* YCu2Zn (space group P63/mmc): r²SCAN electrical resistivity of a square nanowire 8 nm wide at 300 K (r2SCAN) 28.0 μΩ-cm
* Ni2SbTe2 (space group P63/mmc): r²SCAN electrical resistivity of a square nanowire 8 nm wide at 300 K (r2SCAN) 38.4 μΩ-cm
* O6 Pb1 W2 (space group Fm3̄m): r²SCAN electrical resistivity of a square nanowire 8 nm wide at 300 K (r2SCAN) 18.1 μΩ-cm
* KCu2Te2 (space group I4/mmm): r²SCAN electrical resistivity of a square nanowire 8 nm wide at 300 K (r2SCAN) 34.1 μΩ-cm
* Ga1 Lu3 Se2 (space group Immm): r²SCAN electrical resistivity of a square nanowire 8 nm wide at 300 K (r2SCAN) 46.0 μΩ-cm
* B16 Os6 Ti1 V1 (space group P6̄m2): r²SCAN electrical resistivity of a square nanowire 8 nm wide at 300 K (r2SCAN) 10.8 μΩ-cm
* Al10 Ga3 Hf1 Sc1 Zn1 (space group P4mm): r²SCAN electrical resistivity of a square nanowire 8 nm wide at 300 K (r2SCAN) 25.5 μΩ-cm
* Pd3PtHg4 (space group I4/mmm): r²SCAN electrical resistivity of a square nanowire 8 nm wide at 300 K (r2SCAN) 16.9 μΩ-cm
* As2 Co2 Rb1 (space group I4/mmm): r²SCAN electrical resistivity of a square nanowire 8 nm wide at 300 K (r2SCAN) 30.2 μΩ-cm
* Hf2 O1 (space group Pnnm): r²SCAN electrical resistivity of a square nanowire 8 nm wide at 300 K (r2SCAN) 39.9 μΩ-cm
* Ca1 Cu2 Ni2 Si1 (space group Cmmm): r²SCAN electrical resistivity of a square nanowire 8 nm wide at 300 K (r2SCAN) 18.8 μΩ-cm
* SrSi2 (space group P63/mmc): r²SCAN electrical resistivity of a square nanowire 8 nm wide at 300 K (r2SCAN) 44.2 μΩ-cm